| Compound | Space group | System | Theory | Result |
|---|---|---|---|---|
| stannite-type Cu2ZnGeTe4 | - | - | DFT-r2SCAN | modulus of elasticity in shear 26 GPa; Young's modulus E 68 GPa |
| Na1 Sb1 Sn3 Te5 | R3m, no. 160 | temperature: 300 | Boltzmann equation in PET-MAD, on a structure that the potential relaxed and DFT didn't | fractional contribution of the wave-like channel to κ_ph at room temperature from the BTE using a machine-learning potential (MLP) 33.20 %; Γ_4ph/Γ_total of heat-carrying modes (300 K, BTE, ML potential) 12.3 %; mean free path above which phonons carry half of the heat at room temperature (Boltzmann transport, machine-learned potential) 8.0 nm; lattice thermal conductivity κ_a at room temperature (Boltzmann transport, ML potential) 0.93 W/m·K; lattice thermal conductivity along the b axis at room temperature from the Boltzmann transport equation with a machine-learning potential 0.93 W/m·K; κ_L along c at room temperature (MLIP-BTE) 0.51 W/m·K |